AgAuCu2In8 in I4/mmm by optB86b-vdW → density of states within about 0.4 eV of the Fermi level 0.360 states/eV per atom
Ti6Cr5Al in Immm by DFT (r2SCAN) → density of states within about 0.4 eV of the Fermi level 0.945 states/eV per atom, spin polarisation near the Fermi level -59.07 %, largest spin moment on one atom 2.382 μB
In4CuO7 in C2/m, external pressure of 8 GPa by HSE12s → density of states within about 0.4 eV of the Fermi level 0.046 states/eV per atom
Y6CuAuAl4 in I4/mmm by r2SCAN+rVV10 → density of states within about 0.4 eV of the Fermi level 0.550 states/eV per atom
InSb4Se7 in P-3m1, lattice fixed to that of InSb4Te7 by vdW-DF2 → density of states within about 0.4 eV of the Fermi level 0.275 states/eV per atom
Cd3Se2Te in P2/m by BEEF-vdW → density of states within about 0.4 eV of the Fermi level 0.313 states/eV per atom
Ag5Al6 in Immm, external pressure of 4.5 GPa by MS0 → density of states within about 0.4 eV of the Fermi level 0.290 states/eV per atom
niobium carbide (NbC) in Immm by MS0 → density of states within about 0.4 eV of the Fermi level 0.350 states/eV per atom
ZrNbSe3Te in Pm, +3% equibiaxial strain in (001) by optB88-vdW → density of states within about 0.4 eV of the Fermi level 0.598 states/eV per atom
NiRuAl3 in Cmmm by DFT (PBEsol) → density of states within about 0.4 eV of the Fermi level 0.456 states/eV per atom
TiCoIrAg in P4222 by r2SCAN+rVV10 (remark: doubtful) → density of states within about 0.4 eV of the Fermi level 0.643 states/eV per atom, spin polarisation near the Fermi level -38.02 %, largest spin moment on one atom 1.680 μB
La3CeCu2O8 in Amm2, external pressure of 6 GPa by OFR2 (remark: doubtful: the average over energy may be far from the value at the Fermi level itself, and can even change the other way) → density of states within about 0.4 eV of the Fermi level 0.605 states/eV per atom
Pd4CoNiIn6 in I4/mmm by AM05 → density of states within about 0.4 eV of the Fermi level 0.503 states/eV per atom, spin polarisation near the Fermi level -17.82 %, largest spin moment on one atom 0.764 μB
Ti2Co5NiAl4 in I4/mmm, +1.5% uniaxial deformation along [001] by hybrid DFT (HSE06) (remark: doubtful: the cells may differ in a second way, such as a distortion that only some of them made, so their differences needn't come from the stated change) → density of states within about 0.4 eV of the Fermi level 0.425 states/eV per atom, energy relative to the unstrained cell -0.162 meV/atom, uniaxial stress, positive in tension -3.576 GPa
Fe3Pd4Si in I4/mmm by DFT (PBEsol) (remark: not the ground state; doubtful) → density of states within about 0.4 eV of the Fermi level 1.107 states/eV per atom
Ta2Pt2Se5Te3 in P3m1 by rVV10+SOC → density of states within about 0.4 eV of the Fermi level 0.489 states/eV per atom
HfZr2TiTe8 in P2/m, external pressure of 8 GPa by rev-vdW-DF2 → density of states within about 0.4 eV of the Fermi level 0.373 states/eV per atom
Mn8Co10NiPd in I4/mmm, -2.4% equibiaxial strain in (001) by DFT (PBEsol) → density of states within about 0.4 eV of the Fermi level 1.153 states/eV per atom, spin polarisation near the Fermi level 26.19 %, largest spin moment on one atom 2.654 μB, energy relative to the unstrained cell 10.02 meV/atom, mean in-plane stress, positive in tension -5.855 GPa
TaSn3S8 in P-3m1 by OFR2 → density of states within about 0.4 eV of the Fermi level 0.181 states/eV per atom
V5Au7 in C2/m by BEEF-vdW → density of states within about 0.4 eV of the Fermi level 0.988 states/eV per atom, spin polarisation near the Fermi level 15.21 %, largest spin moment on one atom 1.737 μB
Sn3Pb3C4Ge2 in P3m1, external pressure of 1 GPa by hybrid DFT (HSE06) → density of states within about 0.4 eV of the Fermi level 0.135 states/eV per atom
TaPtSe4 in C2/c by HSE06+D3(BJ) (remark: doubtful: the cell's symmetry or starting geometry may have kept it from a lower structure) → density of states within about 0.4 eV of the Fermi level 0.331 states/eV per atom
La12PdAuIn4 in P-62m, -2.25% (0001) biaxial strain, out-of-plane dimension fixed by DFT (r2SCAN) → density of states within about 0.4 eV of the Fermi level 1.101 states/eV per atom, energy relative to the unstrained cell 10.27 meV/atom, mean in-plane stress, positive in tension -2.423 GPa
In4B3P3As4 in R3m, at 4.5 GPa by TASK → density of states within about 0.4 eV of the Fermi level 0.039 states/eV per atom